optB88-vdW//rev-vdW-DF2 predicts that the surface dissociation step CH$_{3}$OH* + * → CH$_{3}$O* + H* on Al/Ru-terminated RuAl(110) (remark: the same calculation in rev-vdW-DF2 missed its lab check) has an activation energy from the adsorbed reactant of 0.54 eV and an E$_{TS}$ − E(gas-phase reactant) of -0.17 eV. r²SCAN+rVV10//rev-vdW-DF2 gives the reaction IrCp(CO)2* → Ir(CO)2* + (Cp)* on Ir(111) (remark: the same calculation in rev-vdW-DF2 missed its lab check; an adsorbate's ring lies on the surface, and has nearly left its metal) an activation energy from the adsorbed reactant of 0.41 eV. r²SCAN+rVV10//rev-vdW-DF2 predicts that the reaction Rh(MeCp)(chd)* → Rh(chd)* + (MeCp)* on Rh(100) (chd: 1,3-cyclohexadiene) (remark: the same calculation in rev-vdW-DF2 missed its lab check; an adsorbed state has a lower form, perhaps behind a barrier; the path may rise further; only an estimate, as no saddle converged) has an activation energy from the adsorbed reactant of 0.23 eV. rev-vdW-DF2 predicts that the reaction Zr(CH3)Cp2* → ZrCp2* + CH3* on Al-terminated D023-ZrAl3(110) (remark: this method missed its lab check) has an activation energy from the adsorbed reactant of 0.48 eV. r²SCAN+rVV10//rev-vdW-DF2 gives the reaction HfCp2* → Hf(Cp)* + (Cp)* on Hf/N-terminated HfN(100) (remark: the same calculation in rev-vdW-DF2 missed its lab check; DFT didn't follow the whole path) an activation energy from the adsorbed reactant of 1.11 eV. RPBE//rev-vdW-DF2 predicts that the reaction SiH3CH3* → CH3* + SiH3* on Si-terminated PtSi(011) (axes b < a < c) precovered with 6.3 Cl per nm² (in-plane cell area 1.58 nm²) (remark: the surface itself rearranges; only an estimate, as no saddle converged; the reactant is unbound in this method, so this means little) has an activation energy from the adsorbed reactant of 2.98 eV. optB88-vdW//rev-vdW-DF2 predicts that the reaction Ni(Me-amd)2* → Ni(CH3NC(CH3)NCH2)(Me-amd)* + H* on Ni/Si-terminated NiSi(111) precovered with 7.8 Ni per nm² (1.54 nm² cell, Me-amd: N,N'-dimethylacetamidinate) (remark: the same calculation in rev-vdW-DF2 missed its lab check on clean surfaces' barriers; the surface itself rearranges) has an activation energy from the adsorbed reactant of 0.94 eV, an E$_{TS}$ − E(gas-phase reactant) of -4.01 eV and a transition-state destabilisation relative to the clean surface, both energies referenced to the gas (positive = less stable) of -0.46 eV. r²SCAN+rVV10//rev-vdW-DF2 gives HCOOH(ads) → HCOO(ads) + H(ads) on Ru(0001) at an O precoverage of 5.9 nm⁻² (in-plane cell area 1.02 nm²) (remark: the same calculation in rev-vdW-DF2 missed its lab check on clean surfaces' barriers) an activation energy from the adsorbed reactant of 0.60 eV, an activation barrier for the back reaction starting from separately adsorbed products of 1.09 eV and a transition-state destabilisation relative to the clean surface, both energies referenced to the gas (positive = less stable) of 0.09 eV. optB88-vdW//rev-vdW-DF2 predicts that the surface dissociation step SiIN(CH$_{3}$)$_{2}$* + * → SiN(CH$_{3}$)$_{2}$* + I* on Si/Ti-terminated Ti$_{5}$Si$_{3}$(0001) (remark: the same calculation in rev-vdW-DF2 missed its lab check; the program warned about an electronic state) has an activation energy from the adsorbed reactant of 0.94 eV. rev-vdW-DF2 gives the surface dissociation step SiClN(CH$_{3}$)$_{2}$* + * → SiN(CH$_{3}$)$_{2}$* + Cl* on Co/Si-terminated CoSi$_{2}$(110) (remark: this method missed its lab check) an activation energy from the adsorbed reactant of 0.39 eV. RPBE//rev-vdW-DF2 predicts that the reaction Al(CH3CH(CH2)CH3)2(EtCp)* → Al(CH3CH(CH2)CH3)(EtCp)* + CH3CH(CH2)CH3* on Al-terminated Ni2Al3(10-11) (remark: an adsorbate's ring lies on the surface, and has nearly left its metal; the barrier may be too low, as DFT didn't follow the whole path) has an activation energy from the adsorbed reactant of 0.62 eV. rev-vdW-DF2 predicts that the reaction MoO2I2* → MoO2I* + I* on Mo(321) precovered with 10.8 O per nm² (1.11 nm² cell) (remark: this method missed its lab check on clean surfaces' barriers; the layer rearranges into a higher form than its reference, and a lower one may exist; it may split as it lands) has an activation energy from the adsorbed reactant of 0.44 eV. rev-vdW-DF2 predicts that the MoCl$_{5}$* → MoCl$_{4}$* + Cl* elementary reaction on Si-terminated Mo$_{3}$Si ((110) facet) with an Cl precoverage of 7.4 per nm² (in-plane cell area 1.35 nm²) (remark: this method missed its lab check on clean surfaces' barriers; the layer rearranges into a higher form than its reference, and a lower one may exist) has an activation energy from the adsorbed reactant of 0.74 eV and an E$_{TS}$ − E(gas-phase reactant) of -0.13 eV. RPBE//rev-vdW-DF2 gives the reaction SiH2I2* → SiH2I* + I* on Si-terminated tetragonal MoSi2(112) precovered with 14.5 F per nm² (1.24 nm² cell) (remark: the surface itself rearranges; an adsorbed state may be short-lived; the layer has a lower arrangement that the search missed; the layer rearranges into a higher form than its reference, and a lower one may exist; may include a further rebuilding of the surface; only an estimate, as no saddle converged; the reactant is unbound in this method, so this means little) an activation energy from the adsorbed reactant of 5.65 eV. RPBE//rev-vdW-DF2 predicts that the reaction N$_{2}$* → 2 N* on Si-terminated Mo$_{5}$Si$_{3}$(110) has an activation energy from the adsorbed reactant of 1.66 eV and an E$_{TS}$ − E(gas-phase reactant) of 1.62 eV. rev-vdW-DF2 predicts that the reaction CHOH* → COH* + H* on Al/Cu-terminated η2-CuAl(001) (axes b < c < a) (remark: this method missed its lab check) has an activation energy from the adsorbed reactant of 1.57 eV. optB88-vdW//rev-vdW-DF2 gives the reaction Si(CH3)(N(C(CH3)(NCH(CH3)2))(CH(CH3)2))* → SiN(C(CH3)(NCH(CH3)2))(CH(CH3)2)* + CH3* on Co(0001) (remark: the same calculation in rev-vdW-DF2 missed its lab check) an activation energy from the adsorbed reactant of 1.71 eV. optB88-vdW//rev-vdW-DF2 predicts that H transfer to the surface (Si$_{3}$H$_{8}$* → SiH$_{3}$SiH$_{2}$SiH$_{2}$* + H*) on the Si-terminated NiSi$_{2}$(111) slab with a preadsorbed Ni layer of 15.6 atoms nm⁻² (in-plane cell area 1.15 nm²) (remark: the same calculation in rev-vdW-DF2 missed its lab check on clean surfaces' barriers; an adsorbate has partly split; it may split as it lands) has an activation energy from the adsorbed reactant of 0.25 eV. r²SCAN+rVV10//rev-vdW-DF2 gives SiH$_{3}$Cl(ad) → SiH$_{2}$Cl(ad) + H(ad) on RuSi(110) (CsCl prototype, Ru/Si-terminated) with CO precoverage 6.2 nm⁻² (in-plane cell area 0.97 nm²) (remark: the same calculation in rev-vdW-DF2 missed its lab check on clean surfaces' barriers; it may split as it lands) an activation energy from the adsorbed reactant of 0.67 eV. r²SCAN+rVV10//rev-vdW-DF2 gives the reaction AlI* → Al* + I* on Al/Cu-terminated θ-CuAl2(101) (remark: the same calculation in rev-vdW-DF2 missed its lab check) an activation energy from the adsorbed reactant of 0.15 eV and an E$_{TS}$ − E(gas-phase reactant) of -2.34 eV. r²SCAN+rVV10//rev-vdW-DF2 predicts that the reaction W(CH3)* → W* + CH3* on Si-terminated tetragonal WSi2(112) precovered with 14.5 Si per nm² (in-plane cell area 1.24 nm²) (remark: the same calculation in rev-vdW-DF2 missed its lab check on clean surfaces' barriers; the surface itself rearranges; the search may have missed a lower arrangement of the layer) has an activation energy from the adsorbed reactant of 0.73 eV. r²SCAN+rVV10//rev-vdW-DF2 gives the reaction AlCl3* → AlCl2* + Cl* on Al/Ni-terminated NiAl(110) precovered with 2.4 acac per nm² (1.64 nm² cell, acac: acetylacetonate) (remark: the same calculation in rev-vdW-DF2 missed its lab check on clean surfaces' barriers; the saddle has no imaginary mode on a rigid slab) an activation energy from the adsorbed reactant of 0.13 eV and an E$_{TS}$ − E(gas-phase reactant) of -1.79 eV. r²SCAN+rVV10//rev-vdW-DF2 predicts that SiH$_{3}$CH$_{3}$* ⟶ CH$_{3}$* + SiH$_{3}$* on Co/Si-terminated CoSi(100) with a PF$_{3}$ areal density of 4.3 per nm² (in-plane cell area 1.17 nm²) (remark: the same calculation in rev-vdW-DF2 missed its lab check on clean surfaces' barriers; the slab's lower magnetic state isn't used) has an activation energy from the adsorbed reactant of 1.31 eV, an activation barrier for the back reaction starting from separately adsorbed products of 1.44 eV and an E$_{TS}$ − E(gas-phase reactant) of 0.00 eV. optB88-vdW//rev-vdW-DF2 predicts that the reaction Rh(CH2CHCH2)(CO)2* → Rh(CH2CCH2)(CO)2* + H* on Si-terminated MnP-type RhSi(011) (axes b < a < c) precovered with 7.6 CH3 per nm² (in-plane cell area 1.58 nm²) (remark: the same calculation in rev-vdW-DF2 missed its lab check on clean surfaces' barriers; the layer rearranges into a higher form than its reference, and a lower one may exist; the barrier may be far too high, as the path may not begin at the reactant's lowest pose; the search may have missed a lower arrangement of the layer; the barrier may be too low, as DFT didn't follow the whole path) has an activation energy from the adsorbed reactant of 1.94 eV.